Simulation summary

With DFT (PBEsol), we obtain for Cd2ZnS2Te (space group No. 156) a volume of 25.7 Å³ per atom.
With DFT (PBEsol), we obtain for Cs2HgF4 (space group No. 139) a volume of 22.1 Å³ per atom.
With DFT (PBEsol), we obtain for Ca3RhCu (space group Pmmn) a volume of 24.4 Å³ per atom.
Calculations on SrPtZn (space group No. 62) with r2SCAN meta-GGA yield a volume of 21.7 Å³ per atom.
With r2SCAN meta-GGA, we obtain for SrCaMgP2 (space group No. 36) a volume of 24.9 Å³ per atom.
With mBEEF, we obtain for CoMgIn3 (space group No. 221) a volume of 23.4 Å³ per atom.
Calculations on Nb4PdPt3Ge4 (space group No. 6) with r²SCAN+SOC yield a volume of 16.0 Å³ per atom.
With DFT (PBEsol), we obtain for Ir4Sn3Pb (space group No. 44) a volume of 19.5 Å³ per atom.
Calculations on Mg2SeI2 (space group No. 164) with rVV10 yield a volume of 28.9 Å³ per atom.
Calculations on RuNbO4 (space group No. 109) with SevenNet-l3i5 (machine-learned potential) yield a volume of 11.6 Å³ per atom.
With r2SCAN meta-GGA, we obtain for Zn2Ga2N2SO (space group No. 6) a volume of 13.4 Å³ per atom.
With DFT (PBEsol), we obtain for Al5AsTeSe3 (space group Imm2) a volume of 20.2 Å³ per atom.